Within HSE06-D3(BJ)//r²SCAN+rVV10, the reaction AlCl2* → AlCl* + Cl* (decomposition of an adsorbed fragment; the group's Cl moves to a surface Si atom that is two bonds from its site, and its Al atom bonds to a surface Si atom that is bonded to its site) at the two atoms of one dimer (Si-AlCl2 and Si-Cl) on otherwise clean Si0.5Ge0.5(001)-2×1, strained to the lattice of Si (−2.0%) (2.36 nm² cell) (remark: r2SCAN+rVV10 missed its lab check on barriers; one random arrangement of the alloy; the surface rearranged as it relaxed) is found to have an activation energy of 0.10 eV and a ΔE‡_rev of -0.01 eV.
The etch step (*Ge)3GeBr + H2O(g) → (*Ge)2GeBr(OH) + *GeH (H2O breaking the Ge-Ge back bond) on mono-H-terminated Ge(111), one H per top-layer Ge (periodic surface cell, 1.25 nm² in area) was studied in RPBE//r²SCAN+rVV10 (remark: r2SCAN+rVV10 missed its lab check on barriers), where its energy barrier from the adsorbed state equals 2.55 eV, its transition-state energy vs. reactants at infinite separation equals 2.53 eV and its activation barrier in the reverse direction equals 1.15 eV.
Within HSE06-D3(BJ)//r²SCAN+rVV10 with a ωB97M-V cluster correction, the etch step (*N)3Si(NH2) + HF(g) + HF(g) → (*N)3SiF + HF(g) + NH3(g) (HF replacing NH2, with a second HF as the proton's relay) on β-Si$_3$N$_4$(10$\bar{1}$0) slab capped with 4.5 NH$_2$/nm² and 4.5 NH/nm² (simulation box with 1.32 nm² in-plane area) (remark: r2SCAN+rVV10 missed its lab check on barriers; a higher saddle may lie on the way; the saddle covers only a later part of the step; the saddle covers only part of the step) is found to have an activation energy E$_a$ with respect to the adsorbed reactant state of 1.03 eV, a relative TS energy (separated reactants = 0) of -0.71 eV and a reverse barrier from the adsorbed products of 1.12 eV.
The etch step (*O)3SiF + HF(g) + NH3(g) → (*O)2SiF2 + *OH + NH3(g) (HF breaking the Si-O back bond, with NH3 as the proton's relay) on α-cristobalite SiO$_2$(101) with 4.9 NH$_2$ per 100 Å² (simulation box with 1.63 nm² in-plane area) was studied in HSE06-D3(BJ)//r²SCAN+rVV10 (remark: r2SCAN+rVV10 missed its lab check on barriers; the surface is metastable, as it has a lower form), where its activation energy E$_a$ with respect to the adsorbed reactant state equals 0.95 eV, its relative TS energy (separated reactants = 0) equals -0.24 eV and its reverse activation energy from an intermediate equals 0.21 eV.
The reaction Ta(NMe2)5 → Ta(NMe2)4* + NMe2* (dissociative adsorption) on clean TiN(100) (slab model with a 1.16 nm² lateral cell) was studied in rev-vdW-DF2//r²SCAN+rVV10 (remark: r2SCAN+rVV10 missed its lab check on barriers; crowded by its periodic images; its electronic state is in doubt; the path was followed in a higher electronic state), where its energy barrier measured from the adsorbed state equals 0.46 eV, its saddle-point energy relative to the separated reactants equals -1.00 eV, its ΔE‡_rev equals 0.16 eV and its overall reaction barrier, maximum energy rise from any state to a subsequent state equals 0.46 eV.
Within r²SCAN+rVV10, the reaction Ga-O + NH3 → Ga-NH2 + H-O of one molecule with one Ga-O bond in non-crystalline InGaZnO$_4$ (bond with the minimum transition-state energy among those sampled) (remark: barely checked against measurements; a learned potential made the glass; probably about 0.2 eV too low, to judge by coupled cluster on molecules; the search is unsure in glasses with a metal; includes the molecule's move from another atom, where it may react more easily) is found to have an activation barrier ΔE‡ referenced to the molecule's most stable precursor state at the bond of 1.04 eV.
The reaction Si4H10(g) → Si2H5* + Si2H5* (dissociative adsorption) at the two atoms of one dimer (bare Si and bare Si) on otherwise H-covered Si(001)-2×1 (2.36 nm² cell) was studied in rev-vdW-DF2//r²SCAN+rVV10 (remark: r2SCAN+rVV10 missed its lab check on barriers; a lower path may exist), where its energy barrier measured from the adsorbed state equals 0.57 eV, its saddle-point energy relative to the separated reactants equals -0.18 eV, its ΔE‡_rev equals 2.48 eV and its overall reaction barrier, maximum energy rise from any state to a subsequent state equals 0.57 eV.
The etch step HBr(g) → Br (on 1 Hf) + H (on 1 O), with the surface's Hf-F and Hf-F formed, and O-Hf and Hf-F parted (HBr splitting its H-Br bond, starting over Hf and O) on F-covered monoclinic HfO$_2$($\bar{1}$11), 18.3 F atoms/nm² (periodic surface cell, 1.31 nm² in area) was studied in HSE06-D3(BJ)//r²SCAN+rVV10 (remark: not checked against measurements; a higher saddle may lie on the way; the saddle covers only a later part of the step; the surface is metastable, as it has a lower form), where its energy barrier from the adsorbed state equals 1.06 eV, its transition-state energy vs. reactants at infinite separation equals 0.67 eV and its overall activation energy, taken as the largest climb from any state to a later one equals 1.06 eV.
Within rev-vdW-DF2//r²SCAN+rVV10, the ligand transfer F* + AlCl(CH3)2 → CH3* + AlFCl(CH3), which hands CH3 to a top Al atom (originally bonded to 2 O and 2 F; already with 1 CH3 in place of as many F) on fluorinated α-Al2O3(0001), with 10.2 F per nm² (1.37 nm² cell) (remark: r2SCAN+rVV10 missed its lab check on barriers; a higher saddle may lie on the way; a lower path may exist; the saddle may be that of another motion; the starting surface has a lower form) is found to have an energy barrier from the adsorbed state of 2.04 eV, a transition-state energy vs. reactants at infinite separation of 0.58 eV and a reverse barrier from the adsorbed products of 0.70 eV.
Within rev-vdW-DF2 on r²SCAN+rVV10 geometries, the reaction Si-O + NH3 → Si-NH2 + H-O of one molecule with one Si-O bond in non-crystalline HfSiO$_4$ (attack on Si with 4 O ligands, at one bond of length 1.59 Å selected for a low TS, leaving O attached to 1 Si and 1 Hf at 117° relative to the bond) (remark: barely checked against measurements; a learned potential made the glass; other bonds change too; probably about 0.2 eV too low, to judge by coupled cluster on molecules; the search is unsure in glasses with a metal; includes the molecule's move from another atom, where it may react more easily; the attacked bond doesn't fully break) is found to have an activation barrier ΔE‡ referenced to the molecule's most stable precursor state at the bond of 1.62 eV.
The etch step PF3(g) → F (on 1 Sn) + PF2 (on 1 O and 1 Sn) (PF3 breaking its P-F bond) on pristine (110) facet of rutile-phase SnO$_2$ (simulation box with 1.29 nm² in-plane area) was studied in HSE06-D3(BJ)//r²SCAN+rVV10 (remark: not checked against measurements; sensitive to the slab's thickness), where its activation energy E$_a$ with respect to the adsorbed reactant state equals 0.38 eV, its relative TS energy (separated reactants = 0) equals -0.30 eV, its backward activation energy E$_a$,b equals 1.67 eV and its effective barrier (largest energy rise from an earlier to a later state along the pathway) equals 0.38 eV.
Within r²SCAN+rVV10, the etch step *AlCl + HCl(g) → *AlCl-Cl + H (on 1 N), where Cl is shared with Al (HCl splitting its H-Cl bond; once the site has reacted with 1 HCl) on clean AlN(10$\bar{1}$0) surface (simulation box with 0.93 nm² in-plane area) (remark: not checked against measurements; a barrierless path may exist; a higher saddle may lie on the way; the molecule first splits at other atoms; the saddle covers only a later part of the step) is found to have an energy barrier measured from the path's initial state of 0.34 eV and a relative TS energy (separated reactants = 0) of -2.89 eV.
The ligand transfer F* + AlCl(CH3)2 → Cl* + AlF(CH3)2, which hands Cl to a top Sc atom (originally bonded to 5 F; already with 1 Cl in place of as many F) on ScF3(100) at its fivefold site (1.62 nm² cell) was studied in HSE06-D3(BJ)//r²SCAN+rVV10 (remark: r2SCAN+rVV10 missed its lab check on barriers; a higher saddle may lie on the way; a lower path may exist; other bonds change too; the saddle covers only part of the step; the saddle may be that of another motion), where its energy barrier from the adsorbed state equals 1.19 eV, its transition-state energy vs. reactants at infinite separation equals -1.03 eV and its reverse barrier from the adsorbed products equals 0.36 eV.
Within rev-vdW-DF2//r²SCAN+rVV10, the ligand transfer F* + Ga(NMe2)3 → NMe2* + GaF(NMe2)2, which hands NMe2 to a top Ga atom (originally bonded to 3 F and 2 O) on fluorinated β-Ga$_2$O$_3$(010) with 11.6×10¹⁴ F/cm² (periodic surface cell, 1.37 nm² in area) (remark: r2SCAN+rVV10 missed its lab check on barriers; a higher saddle may lie on the way; the surface is metastable, as it has a lower form) is found to have an energy barrier from the adsorbed state of 1.43 eV, a transition-state energy vs. reactants at infinite separation of -1.93 eV, a reverse barrier from the adsorbed products of 1.33 eV and an effective barrier including desorption, defined as the largest rise from any state to a later state of 2.11 eV.
Within r²SCAN on r²SCAN+rVV10 geometries, the reaction P=O + HCl → P(Cl)-OH of one molecule with one P=O bond in borophosphosilicate glass with three B and two P to 14 Si (modelled as Si28B6P4O75) (mean over 2 typical bonds) (remark: barely checked against measurements; the glass is a bond-switching model; probably about 0.2 eV too low, to judge by coupled cluster on molecules; many such bonds gave no path; the molecule may have easier ways to react) is found to have an activation barrier ΔE‡ referenced to the molecule's most stable precursor state at the bond of 1.39 eV.